Computed values

Within rev-vdW-DF2, Ni(CH2CHCH)/NiSi(010) (Ni/Si-terminated, axis convention b < a < c) is found to have a shortest Ni–Si bond length between adsorbate and surface of 2.20 angstrom, a shortest Ni_ads–Ni_surf distance of 2.40 angstrom, a shortest C–Si bond length between adsorbate and surface of 1.88 angstrom, a d_max(Ni-C) within the adsorbate of 2.34 angstrom, an internal C-H bond length of the adsorbate of 1.10 angstrom and a longest C–C bond in the adsorbed species of 1.50 angstrom.
NiCl adsorbed on Ni-terminated δ-Ni2Si(100) (axes b < a < c) precovered with 5.7 I per nm² (1.05 nm² cell) was studied in rev-vdW-DF2, where its shortest Ni–Si bond length between adsorbate and surface equals 2.33 angstrom, its shortest Ni_ads–Ni_surf distance equals 2.57 angstrom, its shortest Cl–Ni bond length between adsorbate and surface equals 2.23 angstrom and its internal Ni-Cl bond length of the adsorbate equals 2.42 angstrom.